First-principles data

According to SevenNet-l3i5+D3(BJ) (machine-learned potential), rhombohedral LiAgSbNbO6 (R3) has a bulk modulus of 152 GPa.
According to revPBE+D3(BJ), a 2D sheet of boron phosphide has a mean in-plane Young's modulus of the sheet of 140.1 N/m.